DFT results

- SrCF (space group C2/m), (010) surface, 6.1 Å film: PBEsol surface energy 0.68 J m⁻²
- LaIrAl6 (space group P4/mmm), Zn substituting for Al (9-fold site), 1 in 24: r2SCAN+SOC substitutional energy 0.63 eV
- VCu₅Al₂ intermetallic (space group Pmmm), Al(Cu)⁰ (next to 8 Cu), 32-atom host supercell, chemical potentials taken from the elemental phases: r²SCAN energy of formation -0.22 eV
- K₂MoO₂S₂ (0 0 1) (space group C2/c), 8.2 Å thick film: PBEsol surface energy 0.14 J m⁻²
- Ni3ZnC (space group Pm-3m), Al substituting for Zn, 1 in 8: r²SCAN DOS within ~0.4 eV of E_F 0.644 states/eV per atom
- SrCa₂Ga intermetallic (space group P4/mmm), (1 1 0) face, 10.6 Å thick film: r²SCAN workfunction 2.73 eV
- TaIr₅ intermetallic (space group Cmmm): HSE12s DOS within ~0.2 eV of E_F 0.403 states/eV per atom
- PtCu₅Zn₆ intermetallic (space group Immm), (0 0 1) face, 17.2 Å thick film: PBEsol surface energy 1.58 J m⁻²